## platinum monoboride in R-3m
r2SCAN-L results
remark: doubtful: it includes the strain energy of another functional's geometry
energy of formation: -0.12 eV/atom

## yttrium cobalt copper sulfide Y4CoCuS2 in Amm2
WC results
energy of formation: -1.22 eV/atom

## iron carbide in R-3c
PET-OMat-S (machine-learned potential) results
energy of formation: 0.03 eV/atom
measured: Fe3C (orthorhombic, Pnma): formation enthalpy 5.98 kcal/mol (298 K)

## Nb2NiAl3 intermetallic in R-3m
TM results
energy of formation: -0.53 eV/atom